trigonal Hf4Al2CF in P-3m1; LDA; DOS within ~0.2 eV of E_F: 0.482 states/eV per atom
monoclinic NiTi in P2_1/m, under uniaxial strain of +1% in the [100] direction; TASK; DOS within ~0.2 eV of E_F: 0.459 states/eV per atom; avg. Fermi velocity v_F: 3.027 10⁵ m/s
tetragonal YMn2Ga2C in P4/mmm; PBEsol; DOS within ~0.2 eV of E_F: 0.545 states/eV per atom; spin polarisation in the vicinity of the Fermi level: -20.09 %; isotropic shear modulus μ (Hill approximation): 111.0 GPa; aggregate Young's modulus Y (VRH): 270.7 GPa; elastic stiffness c11: 368.1 GPa; elastic stiffness c12: 96.93 GPa
orthorhombic TaAu in Pmmn; LDA; DOS within ~0.2 eV of E_F: 0.478 states/eV per atom; avg. Fermi velocity v_F: 4.222 10⁵ m/s; isotropic shear modulus μ (Hill approximation): 79.79 GPa; aggregate Young's modulus Y (VRH): 214.6 GPa; Poisson's ratio (Hill): 0.345; longitudinal sound speed in the polycrystalline material: 4.263 km s⁻¹
hexagonal Y2In in P6_3/mmc, under uniaxial strain of -1.2% in the [1-100] direction; mBEEF; DOS within ~0.2 eV of E_F: 1.315 states/eV per atom
PbSi4C in Imm2, -1.2% uniaxial strain along [010]; r2SCAN+SOC; DOS within ~0.2 eV of E_F: 0.249 states/eV per atom; strain-induced change in total energy: 1.157 meV atom⁻¹; stress along the uniaxial loading direction (positive for tension): -1.641 GPa
tetragonal LaAu2In2 in I4/mmm; HSE12; DOS within ~0.2 eV of E_F: 0.424 states/eV per atom
tetragonal Ti4ZrCu in P4/mmm; HSE06; DOS within ~0.2 eV of E_F: 0.691 states/eV per atom